## V2CrIr9 (P4/mmm)
optB88-vdW results
remark: doubtful: it includes the strain energy of another functional's geometry
E_form: -0.38 eV per atom

## In₂BSbAs₂ (Imm2), +1% uniaxial strain along [100]
r2SCAN+rVV10 results
DOS within ~0.2 eV of E_F: 0.109 states/eV per atom

## ScPt₂Sn (Cmcm), on the lattice of ScPt2Ge
r²SCAN results
DOS within ~0.2 eV of E_F: 0.238 states/eV per atom

## Ru₄CoPtAl₆ (P4/mmm), +1% biaxial strain in the (001) plane, other dimensions held
r²SCAN results
DOS within ~0.4 eV of E_F: 0.579 states/eV per atom
avg. in-plane stress (+ = tension): 4.695 GPa

## SnMoS4 (Cm)
rVV10 results
lowest zone-centre optic mode frequency (negative when imaginary): -25.43 cm^-1

## Ag2MgSiO4 (I-4), at 4 GPa
optB88-vdW results
remark: doubtful
hole effective mass (harmonic mean over directions): 2.407 m0

## wurtzite cadmium sulfide
optB86b-vdW results
E_form: -0.70 eV per atom
experiment: formation enthalpy -34.5 kcal/mol (α, wurtzite, 298 K)

## Hf₄S (Pm3̄m)
r²SCAN results
DOS within ~0.2 eV of E_F: 0.555 states/eV per atom
arithmetic mean of the Voigt and Reuss shear moduli: 78.59 GPa
polycrystalline Young's modulus (Hill): 197.7 GPa
elastic modulus C11: 290.1 GPa
elastic modulus C12: 58.88 GPa
elastic modulus C44: 60.42 GPa

## Ag₂TiN₂ (P3̄m1)
RPA@r2SCAN results
E_form: -0.20 eV per atom

## 4H-zinc sulfide (P6₃mc), +1.8% shear strain between [0001] and [1-100]
optB88-vdW results
electron effective mass: 0.16 m0
experiment: unstrained ZnS (phase not stated): electron mass 0.28 m_e (300 K)

## Mo₂NbW₅ (Cmmm), on the lattice of Ta2NbW5
r2SCAN+SOC results
DOS within ~0.4 eV of E_F: 0.428 states/eV per atom

## Fe₇Pb (I4/mmm)
HSE results
remark: doubtful: it includes the strain energy of another functional's geometry
E_form: 0.15 eV per atom

## Dy₂Pd₃ZnSi₄ (P4̄m2)
HISS results
magnetization M: 1.00 Bohr magnetons per atom

## Pd₃Si₄ (C2/m)
r²SCAN results
density: 6.495 g cm⁻³
⟨d_NN⟩: 2.439 Å
unit-cell edge length a: 11.96 Å
lattice constant b: 3.678 Å
length of lattice vector c: 5.042 Å
conventional unit cell angle β: 95.57 deg

## Pb₂MgHgTe₄ (Cmmm)
r²SCAN results
volume: 32.1 Å³ per atom

## Ag₃TlZrS₄ (P4̄3m), +0.5% biaxial strain in the (001) plane
r²SCAN results
hole effective mass (harmonic mean over directions): 0.818 m0
E_strain: 0.219 meV per atom
avg. in-plane stress (+ = tension): 0.300 GPa